Computed values

We ran r2SCAN+rVV10 on Pt(111) on KCl(001) (rock salt structure) (remark: this method failed a lab check: a work of adhesion's change between two substrates) and found that its interfacial cleavage energy is 0.510 J m⁻², its work of adhesion (lesser of the work of separation and twice the metal surface energy) is 0.510 J m⁻² and its contact angle is 139 degrees.
We ran r2SCAN+rVV10 on Ir2P (100) (Fm-3m) with a Sn (100) (I41/amd) overlayer, fit 2 and found that its work of separation (WoS) is 3.75 J m⁻², its d_min (film–substrate) is 2.63 Å and its contact potential V_c is -1.02 eV.